SrCO3 in Imm2 by PBEsol -> calculated largest eigenvalue gap in the neighborhood of the Fermi level 4.537 eV, calculated energy of the lowest unoccupied state relative to the highest occupied state 4.537 eV
MgCa₃O₄ in Pmmm, substitutional gold on the magnesium site, substitution level 1/4 by HISS (remark: doubtful) -> calculated largest eigenvalue gap in the neighborhood of the Fermi level 2.677 eV
In2Al4P5Sb in Cm, neutral Al vacancy (site 2 of 4), 36-atom cell by DD-r2SCANH (remark: doubtful) -> calculated largest eigenvalue gap in the neighborhood of the Fermi level 0.721 eV
zinc-blende ZnSe in F-43m by r²SCAN -> calculated largest eigenvalue gap in the neighborhood of the Fermi level 1.868 eV, calculated energy of the lowest unoccupied state relative to the highest occupied state 1.868 eV; vs measured: band gap 2.82 eV (zincblende, direct)
Zr3PbO8 in I-42m, neutral Pb interstitial, 24-atom cell by HSE06 -> calculated largest eigenvalue gap in the neighborhood of the Fermi level 2.440 eV, calculated energy of the lowest unoccupied state relative to the highest occupied state 2.440 eV
hexagonal ZnS, substitutional tellurium on the sulfur site, 12.5% Te doping by PBEsol+U -> calculated largest eigenvalue gap in the neighborhood of the Fermi level 1.616 eV, calculated energy of the lowest unoccupied state relative to the highest occupied state 1.616 eV; vs measured: undoped ZnS (2H, P63mc): band gap 3.91 eV (2 K, gap at Gamma)
In2Al5Sb7 in Imm2, Ge substituting for Sb (site 1 of 4), 1 in 14 by HSE06 -> calculated largest eigenvalue gap in the neighborhood of the Fermi level 1.133 eV, calculated energy of the lowest unoccupied state relative to the highest occupied state 0.000 eV
SnGeSi₂O₈ in P2/m, neutral silicon vacancy, 48 atoms per supercell by r2SCAN+rVV10 -> calculated largest eigenvalue gap in the neighborhood of the Fermi level 2.790 eV, calculated energy of the lowest unoccupied state relative to the highest occupied state 0.202 eV
Ag2TiF6 in P-31m, Mn substituting for Ag, 1 in 6 by mTASK -> calculated largest eigenvalue gap in the neighborhood of the Fermi level 2.888 eV, calculated energy of the lowest unoccupied state relative to the highest occupied state 0.039 eV
CuCoMgO₄ in Imma, neutral cobalt vacancy, 28 atoms per supercell by HSE06 (remark: doubtful: the run may have ended in a false, metastable or unconverged electronic or spin state) -> calculated largest eigenvalue gap in the neighborhood of the Fermi level 0.578 eV, calculated energy of the lowest unoccupied state relative to the highest occupied state 0.000 eV, maximum site-projected spin moment 1.113 μ_B
CuInBrI3 in P1, Te substituting for I (site 3 of 3), 1 in 15 by r²SCAN -> calculated largest eigenvalue gap in the neighborhood of the Fermi level 1.158 eV, calculated energy of the lowest unoccupied state relative to the highest occupied state 0.350 eV
cuprite Cu₂O, substitutional sodium on the copper site, substitution level 1/16 by HSE06 -> calculated largest eigenvalue gap in the neighborhood of the Fermi level 2.003 eV, calculated energy of the lowest unoccupied state relative to the highest occupied state 2.003 eV; vs measured: undoped Cu2O (cuprite, Pn-3m): band gap 2.06 eV
NbGaO₄ in I4₁md by GW (G₀W₀@r2SCAN) -> calculated largest eigenvalue gap in the neighborhood of the Fermi level 3.433 eV, calculated energy of the lowest unoccupied state relative to the highest occupied state 3.433 eV
SnSi₅N₈ in Pm, neutral silicon vacancy (site 2 of 5), 28 atoms per supercell by LDA -> calculated largest eigenvalue gap in the neighborhood of the Fermi level 1.774 eV, calculated energy of the lowest unoccupied state relative to the highest occupied state 1.774 eV
B1 AlN by HSE06 -> calculated largest eigenvalue gap in the neighborhood of the Fermi level 6.127 eV, calculated energy of the lowest unoccupied state relative to the highest occupied state 6.127 eV; vs measured: AlN (phase not stated): band gap 6.2 eV (298 K, second group's measurement, ±0.1 eV, optical absorption)
Al₃Sc₅N₈ in P4mm, neutral antisite aluminum on the scandium sublattice (site 1 of 4), 32 atoms per supercell by DD-RSH-CAM -> calculated largest eigenvalue gap in the neighborhood of the Fermi level 1.893 eV, calculated energy of the lowest unoccupied state relative to the highest occupied state 1.893 eV